{"formula": "surface reaction CH₂CHC(O)CHCHC(ads) + O(ads) → CH₂CHC(O)CHCC(ads) + OH(ads) on Rh(211)", "xc": "harmonic transition-state theory on RPBE//rev-vdW-DF2", "log10 of the forward rate constant in s⁻¹ (200 °C, per site at unit coverages)": -0.6, "log10 of the forward rate constant in s⁻¹ (300 °C, per site at unit coverages)": 1.8, "log10 of the forward rate constant in s⁻¹ (400 °C, per site at unit coverages)": 3.5, "log10 of the backward rate constant in s⁻¹ (300 °C, per site at unit coverages)": 1.0}
{"formula": "the reaction cyclo[CH2CH2CH2CH2CH2CH2CHCH]* → cyclo[CH2CH2CH2CHCH2CH2CHCH]* + H* on Ru(0001)", "xc": "harmonic transition-state theory on r²SCAN+rVV10//rev-vdW-DF2", "remark": "the same calculation in rev-vdW-DF2 missed its lab check on barriers", "log10 of the forward rate constant in s⁻¹ (200 °C)": 6.7, "log10 of the forward rate constant in s⁻¹ (300 °C)": 7.7, "log10 of the forward rate constant in s⁻¹ (400 °C)": 8.4, "log10 of the backward rate constant in s⁻¹ (300 °C, per site at unit coverages)": 5.0, "log10 of the reaction probability per collision from the gas (300 °C)": 0.0}
{"formula": "*MoBr₂ → *MoBr + *Br over Mo(111)", "xc": "harmonic transition-state theory on r²SCAN+rVV10//rev-vdW-DF2", "remark": "the same calculation in rev-vdW-DF2 missed its lab check on barriers; the saddle is mainly another motion than the bond's breaking", "log10 of the forward rate constant in s⁻¹ (200 °C)": 10.7, "log10 of the forward rate constant in s⁻¹ (300 °C)": 11.1, "log10 of the forward rate constant in s⁻¹ (400 °C)": 11.3, "log10 of the backward rate constant in s⁻¹ (300 °C, per site at unit coverages)": 9.0}
{"formula": "reaction MoH2(Cp)* → MoH2* + (Cp)* on Si-terminated Mo3Si(110)", "xc": "harmonic transition-state theory on r²SCAN+rVV10//rev-vdW-DF2", "remark": "the same calculation in rev-vdW-DF2 missed its lab check on barriers", "log10 of the forward rate constant in s⁻¹ (200 °C)": -13.9, "log10 of the forward rate constant in s⁻¹ (300 °C)": -9.2, "log10 of the forward rate constant in s⁻¹ (400 °C)": -5.9, "log10 of the backward rate constant in s⁻¹ (300 °C, per site at unit coverages)": 6.2}
{"formula": "reaction Cu(acac)* → Cu(CH3C(O)CHC(CH2)O)* + H* on Al-terminated θ-CuAl2(001)", "case": "acac: acetylacetonate", "xc": "harmonic transition-state theory on RPBE//rev-vdW-DF2", "remark": "the surface itself rearranges", "log10 of the forward rate constant in s⁻¹ (200 °C)": 1.4, "log10 of the forward rate constant in s⁻¹ (300 °C)": 3.6, "log10 of the forward rate constant in s⁻¹ (400 °C)": 5.1, "log10 of the backward rate constant in s⁻¹ (300 °C, per site at unit coverages)": 4.7}
{"formula": "the reaction CH2C(NH2)NH2* → CH2C(NH)NH2* + H* on Ni/Si-terminated NiSi(111)", "xc": "harmonic transition-state theory on r²SCAN+rVV10//rev-vdW-DF2", "remark": "the same calculation in rev-vdW-DF2 missed its lab check on barriers; the surface itself rearranges", "log10 of the forward rate constant in s⁻¹ (200 °C)": 6.8, "log10 of the forward rate constant in s⁻¹ (300 °C)": 7.9, "log10 of the forward rate constant in s⁻¹ (400 °C)": 8.6, "log10 of the backward rate constant in s⁻¹ (300 °C, per site at unit coverages)": 1.9, "log10 of the reaction probability per collision from the gas (300 °C)": 0.0}
{"formula": "AlH(acac)(ads) → AlH(ads) + acac(ads) on Ir(111)", "case": "acac: acetylacetonate", "xc": "harmonic transition-state theory on RPBE//rev-vdW-DF2", "remark": "the barrier may be far too high, as the path may not begin at the reactant's lowest pose; DFT didn't follow the whole path", "log10 of the forward rate constant in s⁻¹ (200 °C)": -16.2, "log10 of the forward rate constant in s⁻¹ (300 °C)": -11.2, "log10 of the forward rate constant in s⁻¹ (400 °C)": -7.6, "log10 of the backward rate constant in s⁻¹ (300 °C, per site at unit coverages)": 10.5}
{"formula": "reaction cod* → cyclo[CH2CH2CHCHCH2CHCHCH]* + H* on Si-terminated PtSi(011) (axes b < a < c)", "case": "cod: 1,5-cyclooctadiene", "xc": "harmonic transition-state theory on optB88-vdW//rev-vdW-DF2", "remark": "the same calculation in rev-vdW-DF2 missed its lab check on barriers", "log10 of the forward rate constant in s⁻¹ (200 °C)": 0.8, "log10 of the forward rate constant in s⁻¹ (300 °C)": 2.8, "log10 of the forward rate constant in s⁻¹ (400 °C)": 4.2, "log10 of the reaction probability per collision from the gas (300 °C)": 0.0}
{"formula": "dissociation of adsorbed SiHCl₂ into SiCl₂* and H* on Si-terminated NbSi₂(10-12)", "xc": "harmonic transition-state theory on optB88-vdW//rev-vdW-DF2", "remark": "the same calculation in rev-vdW-DF2 missed its lab check on barriers", "log10 of the forward rate constant in s⁻¹ (200 °C)": 9.7, "log10 of the forward rate constant in s⁻¹ (300 °C)": 10.4, "log10 of the forward rate constant in s⁻¹ (400 °C)": 10.9, "log10 of the backward rate constant in s⁻¹ (300 °C, per site at unit coverages)": 8.2}
{"formula": "reaction Ti(N(CH3)2)4* → Ti(N(CH3)2)3* + N(CH3)2* on Si-terminated C54-TiSi2(111) precovered with 8.8 Cl per nm²", "case": "simulation cell of 1.82 nm² in the surface plane", "xc": "harmonic transition-state theory on rev-vdW-DF2", "remark": "this method missed its lab check on clean surfaces' barriers; the surface itself rearranges; an adsorbed state may be short-lived; only a state on top of the layer, and a chemisorbed one may have been missed; the layer rearranges into a higher form than its reference, and a lower one may exist; may include a further rebuilding of the surface; only an estimate, as no saddle converged; may be too fast, as any rise to the separated fragments isn't counted", "log10 of the forward rate constant in s⁻¹ (200 °C)": 0.1, "log10 of the forward rate constant in s⁻¹ (300 °C)": 1.6, "log10 of the forward rate constant in s⁻¹ (400 °C)": 2.7}
{"formula": "surface reaction CH₃N(CH₃)CH₂C(CH₂)O(ads) + O(ads) → CH₃N(CH₂)CH₂C(CH₂)O(ads) + OH(ads) on Cu(111)", "xc": "harmonic transition-state theory on r²SCAN+rVV10//rev-vdW-DF2", "remark": "the same calculation in rev-vdW-DF2 missed its lab check on barriers", "log10 of the forward rate constant in s⁻¹ (200 °C, per site at unit coverages)": 2.2, "log10 of the forward rate constant in s⁻¹ (300 °C, per site at unit coverages)": 4.0, "log10 of the forward rate constant in s⁻¹ (400 °C, per site at unit coverages)": 5.3, "log10 of the backward rate constant in s⁻¹ (300 °C, per site at unit coverages)": 4.4}
{"formula": "reaction H2* + F* → HF* + H* on Si-terminated hexagonal MoSi2(10-11)", "xc": "harmonic transition-state theory on rev-vdW-DF2", "remark": "this method missed its lab check on barriers; DFT didn't follow the whole path", "log10 of the forward rate constant in s⁻¹ (200 °C, per site at unit coverages)": -3.8, "log10 of the forward rate constant in s⁻¹ (300 °C, per site at unit coverages)": -1.6, "log10 of the forward rate constant in s⁻¹ (400 °C, per site at unit coverages)": 0.0, "log10 of the backward rate constant in s⁻¹ (300 °C, per site at unit coverages)": 6.1}
{"formula": "surface reaction CH₃CH_ads → CH₃C_ads + H_ads on CoAl(110), Al/Co termination", "xc": "harmonic transition-state theory on r²SCAN+rVV10//rev-vdW-DF2", "remark": "the same calculation in rev-vdW-DF2 missed its lab check on barriers; the slab's lower magnetic state isn't used", "log10 of the forward rate constant in s⁻¹ (200 °C)": 13.0, "log10 of the forward rate constant in s⁻¹ (300 °C)": 13.0, "log10 of the forward rate constant in s⁻¹ (400 °C)": 12.9, "log10 of the backward rate constant in s⁻¹ (300 °C, per site at unit coverages)": 5.3}
{"formula": "surface reaction CH₂NC(ads) + O(ads) → CHNC(ads) + OH(ads) on Ni(111)", "xc": "harmonic transition-state theory on r²SCAN+rVV10//rev-vdW-DF2", "remark": "the same calculation in rev-vdW-DF2 missed its lab check on barriers", "log10 of the forward rate constant in s⁻¹ (200 °C, per site at unit coverages)": 0.4, "log10 of the forward rate constant in s⁻¹ (300 °C, per site at unit coverages)": 2.5, "log10 of the forward rate constant in s⁻¹ (400 °C, per site at unit coverages)": 3.9, "log10 of the backward rate constant in s⁻¹ (300 °C, per site at unit coverages)": 3.3}
{"formula": "the reaction AlH2Br* → AlH2* + Br* on Al-terminated γ-TiAl(110)", "xc": "harmonic transition-state theory on r²SCAN+rVV10//rev-vdW-DF2", "remark": "the same calculation in rev-vdW-DF2 missed its lab check on barriers; a bond is so stretched that an adsorbate may be little more than its pieces; the slab's lower magnetic state isn't used", "log10 of the forward rate constant in s⁻¹ (200 °C)": 7.1, "log10 of the forward rate constant in s⁻¹ (300 °C)": 8.1, "log10 of the forward rate constant in s⁻¹ (400 °C)": 8.8}
{"formula": "the reaction NHNH* → 2 NH* on W(110)", "xc": "harmonic transition-state theory on rev-vdW-DF2", "remark": "this method missed its lab check on barriers", "log10 of the forward rate constant in s⁻¹ (200 °C)": 12.1, "log10 of the forward rate constant in s⁻¹ (300 °C)": 12.4, "log10 of the forward rate constant in s⁻¹ (400 °C)": 12.5, "log10 of the backward rate constant in s⁻¹ (300 °C, per site at unit coverages)": -10.9, "log10 of the reaction probability per collision from the gas (300 °C)": 0.0}